First-principles data

DFT (PBE) gives L12 Ni3Pd(111) (#221) (film 8.4 angstroms in thickness) a work function of 5.02 eV.
r2SCAN meta-GGA predicts that LaRu2P2(101) (#139) (film 7.5 angstroms in thickness) has a work function of 4.69 eV.
DFT (PBEsol) gives the (100) facet of Fe2As (diiron arsenide) (#129) (film 8.9 angstroms in thickness) a work function of 4.66 eV.
DFT-LDA predicts that the (010) surface of InAl5 (C2/m) (13.6 Å film) has a work function of 4.28 eV.
DFT (PBE) gives C54 titanium disilicide(100) (#70) (film 4.8 angstroms in thickness) a work function of 3.89 eV. Measurements on TiSi2 (Fddd) find a work function of 3.95 eV.
vdW-DF gives MoAlB MAB phase(001) (#63) (film 7.7 angstroms in thickness) a work function of 4.16 eV.
r2SCAN meta-GGA gives the (11-20) surface of MoN (P63/mmc) (5.7 Å film) a work function of 4.19 eV. As measured, MoN (phase not stated) has a work function of 5.33 eV (capacitor top electrode material).
r2SCAN meta-GGA predicts that a (001) film of ScSe (about 8 Å thick, with Pb for the outermost Sc) has a work function of 3.12 eV.
RPBE gives the (100) surface of W3Ge2Si4 (C2/m) (17.9 Å film) a work function of 4.43 eV.
WC predicts that the (110) surface of BaCaSi4 (C2221) (19.5 Å film) has a work function of 2.38 eV.
DFT (PBE) predicts that alpha-tungsten carbide(11-20) (film 5.8 angstroms in thickness) has a work function of 4.65 eV. Experimentally, WC (P-6m2) has a work function of 3.6 eV (Richardson constant 2.7 A/cm2K2).
optB86b-vdW predicts that NiPdGe2(100) (#31) (film 3.5 angstroms in thickness) has a work function of 4.93 eV.